Calculated properties

We ran LAK ΔSCF on r2SCAN geometries on the nearest metal to an H on metal at an O vacancy holding one H (charge +1) in indium zinc oxide (amorphous, 5 In per 1 Zn) (remark: not checked against measurements; a learned potential made the glass; some sites include a lasting rearrangement of the glass) and found that its In 3d XPS BE shift variability between sites where the probed atom is In (1 SD, n = 14) is 0.23 eV and its Zn 2p XPS BE shift variability between sites where the probed atom is Zn (1 SD, n = 7) is 0.09 eV.
We ran LAK ΔSCF on r2SCAN geometries on the nearest metal to an H on metal at interstitial H (charge -1) in amorphous In-Ga oxide (In:Ga = 2:1) (remark: not checked against measurements; a learned potential made the glass; some sites include a lasting rearrangement of the glass; most sites probably have a lower form) and found that its In 3d XPS BE shift variability between sites where the probed atom is In (1 SD, n = 21) is 0.28 eV.
We ran r2SCAN ΔSCF on the metal atom (of those within 4 Å) whose 1s level changes most at an O vacancy (charge +2) in amorphous In-Ga-Zn-O (In:Ga:Zn = 2:1:3) (remark: not checked against measurements; a learned potential made the glass; some sites include a lasting rearrangement of the glass) and found that its In 3d XPS BE shift variability between sites where the probed atom is In (1 SD, n = 13) is 0.34 eV and its Zn 2p XPS BE shift variability between sites where the probed atom is Zn (1 SD, n = 17) is 0.43 eV.
When a metal with a share of the trapped electrons at interstitial H (charge -1; with two electrons trapped on metals) in amorphous InGaZnO4 (cooled at 270 K/ps) is calculated with r2SCAN ΔSCF (remark: not checked against measurements; a learned potential made the glass; some sites may ionize in a larger cell; some sites aren't minima in HSE06; some sites include a lasting rearrangement of the glass; most sites are probably less stable than at charge +1), the In 3d XPS BE shift variability between sites where the probed atom is In (1 SD, n = 38) is 0.26 eV.